MgZnO2 (Pmc21) with W on 3.12% of the Mg sites (6.6×10²⁰ cm⁻³), ordered alloy, periodic array of neutral dopants, at the undoped r2SCAN lattice, site symmetry m, no spin-orbit coupling
functional: TASK on r2SCAN geometries
remark: not checked against measurements; another form is close in energy, and other methods may prefer it
band centre of the majority-spin W d states in the conduction band above the VBM: 4.91 eV
E_min(W d, majority spin, CB) − E_VBM: 4.76 eV
top of the tungsten d level, majority spin, in the conduction band, above the valence band edge: 5.08 eV
occupancy of the W d level in the conduction band, majority spin: 0.0 %
PDOS weight on W of the majority-spin W-d conduction-band level: 65 %